Simulation summary

HSE06 run on monoclinic HfO2 (P21/c), S on O's site next to Ti on Hf's site, charge +1, spin 1/2, on the O site with 3 Hf at a mean 2.08 Å, about C1 symmetry, nucleus: S with 1 O at 2.27 Å, 1 Ti at 2.32 Å and 3 Hf at 2.49 to 2.87 Å, part of the defect and with the most spin (remark: this charge is never the stable one; the isotropic part lacks core polarization) finished: ³³S hfcc a_iso = 41.9 MHz, ³³S axial hyperfine coupling constant b (where A∥ = a + 2b) = 52.8 MHz
ωB97M-V//r2SCAN+rVV10 with a CCSD(T) cluster correction run on hydroxylated α-quartz SiO2(0001) with 9.7 geminal silanols per nm², etch step (*O)2Si(OH)2 + HF(g) + HF(g) → (*O)2SiF(OH) + HF(g) + H2O(g) (HF replacing OH, with a second HF as the proton's relay), cell area 1.44 nm² (remark: r2SCAN+rVV10 missed its lab check on barriers) finished: intrinsic activation energy (relative to the adsorbed reactant) = 0.97 eV